First-principles data

PET-OMAD-S (machine-learned potential) run on Ba2Au4ZnGe3 [No. 115], neutral zinc-on-gold antisite (ZnAu) (site 2 of 3), 30-atom cell, μ_i = μ_i(pure element) finished: defect formation energy = 0.17 eV
r²SCAN run on polonium monosulfide [No. 1], neutral polonium vacancy (VPo) (1-fold site), 24-atom simulation cell, S-rich chemical potentials (remark: doubtful: it includes the strain energy of another functional's geometry) finished: defect formation energy = 1.42 eV
r²SCAN run on Pd6Ag2Ge [No. 189], neutral silver-on-palladium antisite (AgPd) (13-fold site), 27-atom cell, μ_i = μ_i(pure element) finished: defect formation energy = 0.02 eV
SevenNet-l3i5 (machine-learned potential) run on InGa3As3Sb [No. 160], neutral antimony vacancy (VSb), 32-atom cell, μ_i = μ_i(pure element) finished: defect formation energy = 0.32 eV